| compound | space group | system | functional | remark | result |
|---|---|---|---|---|---|
| CrSeI | P21/m, no. 11 | nanosheet, 2 ML | HSE12s | - | harmonic mean of the directional hole effective masses 0.580 m0; highest spin magnetic moment among all atomic sites 3.266 μ_B |
| rock-salt ScS | - | C_S defect, sublattice concentration 1/16 | DFT (LDA) | doubtful: it includes the strain energy of another functional's geometry | ΔE_sub 2.4 eV |
| PtCu3 | Fmmm | - | r²SCAN-L | - | N(E) within ~0.4 eV of EF 0.382 states/eV per atom |
| ordered SrMgSi0.5Ge0.5 | P4mm, no. 99 | - | MVS | - | N(E) within ~0.4 eV of EF 0.048 states/eV per atom |